Calculations on a silicon interstitial (Si_i) in α-quartz silicon(IV) oxide (net spin 0 μB at charge +2 and 1 μB at charge +1, in a metastable form at charge +1) with HISS (remark: one vibration describes it poorly; such values missed their lab check) yield an electron–phonon coupling strength (Huang–Rhys factor) in charge state +2, from the geometry of charge state +1 of 54, a ħΩ (charge +2, +2/+1 configuration coordinate) of 21 meV, an electron–phonon coupling strength (Huang–Rhys factor) in charge state +1, from the geometry of charge state +2 of 100, a ħΩ (charge +1, +2/+1 configuration coordinate) of 17 meV, a photoluminescence linewidth at 0 K for recombination of a conduction-band electron with the defect in charge state +2 of 0.55 eV and an emission FWHM at 0 K for hole capture in charge state +1 of 0.50 eV.